crystal, case, theory, remark, core-level N 1s binding-energy shift (relative to N bonded to 2 C and Hf in gaseous Hf(NEt2)4) [eV]
α-cristobalite SiO2(101) with 4.9 single silanols per nm², "N atom (in C16H41HfN4; bonded to 2 C and Hf; N-C 1.45 to 1.46 Å, N-Hf 2.03 Å; one of 2 alike) of reacted Hf(NEt2)4 (turned into C16H41HfN4 (with H from the slab, on O)), coverage 0.61 per nm²", PBEsol ΔSCF on r²SCAN+rVV10 geometries, not checked against measurements; other products may be lower, -0.16